Computed values

When a vacancy on the Ga sublattice in zinc-blende GaP (F-43m, No. 216) (charge 0, spin 3/2, about Td symmetry, nucleus: P with 4 Ga at 2.36 to 2.38 Å, 3.9 Å from the atom with the most spin, mean of 12 alike) is calculated with PBEsol on HSE06 geometries, the Voronoi atomic spin population ρ is 0.043 electrons.